First-principles data

## TlFeBr3 (space group Pnma)
SevenNet-0 (machine-learned potential) results
ΔE$_{f}$: -0.69 eV per atom

## In$_{2}$Zn$_{2}$S$_{5}$ (space group R3m), free-standing 2D crystal, 2 layers
r²SCAN+D3(BJ) results
energy of cleavage: 0.93 J m-2

## KH$_{3}$Cu$_{2}$Se$_{2}$O$_{10}$ (space group C2/m)
DFT-r2SCAN results
highest spin magnetic moment among all atomic sites: 0.723 μB

## Ti2Ge (space group I4/mmm), (001) surface, 14.3 Å film
DFT-HSE06 results
remark: doubtful: it includes the strain energy of another functional's geometry
surface energy γ: 1.68 J m-2

## MnS$_{2}$, neutral missing Mn atom in a sheet, 36-atom cell, Mn-rich
DFT-r2SCAN results
E$_{form}$: 5.79 eV

## Na$_{5}$Cl$_{4}$Br (space group C2/m), (110) facet, 11.4 Å film
DFT-r2SCAN results
surface energy γ: 0.44 J m-2

## AuTaHf (space group P4/nmm), (100) facet, 8.6 Å film
mBEEF results
remark: doubtful: it includes the strain energy of another functional's geometry
surface energy γ: 2.09 J m-2

## SnFe$_{3}$, slab model of the (10$\bar{1}$0) surface, about 9 Å thick
PBEsol+DMFT results
maximum PM-phase persistent d-shell moment: 2.228 μB
maximum instantaneous local moment of a d shell: 2.559 μB

## Sn$_{4}$Ni$_{2}$Co (space group C2/m)
DFT-PBEsol results
DOS near E$_{F}$ (about ±0.2 eV): 0.549 states/eV per atom

## BeSrSbH (space group P3m1), (11$\bar{2}$0) facet, 8.4 Å film
MS-PBEl results
ionization potential: 4.30 eV

## Al$_{6}$Ni$_{3}$Co$_{2}$Rh (space group P4/mmm), neutral missing Co atom, 48-atom cell
r²SCAN+rVV10 results
DOS near E$_{F}$ (about ±0.4 eV): 0.378 states/eV per atom
spin polarisation in the vicinity of the Fermi level: 5.17 %
total magnetization of the cell: 5.859 μB
highest spin magnetic moment among all atomic sites: 0.939 μB

## Al$_{2}$CoFe (space group P4/mmm), Hg incorporated on the Al sublattice, under +2.25% of biaxial strain in the (001) plane, 25% Hg
AM05 results
DOS near E$_{F}$ (about ±0.4 eV): 0.964 states/eV per atom
spin polarisation in the vicinity of the Fermi level: -42.17 %
total magnetization of the cell: 2.25 μB
highest spin magnetic moment among all atomic sites: 1.188 μB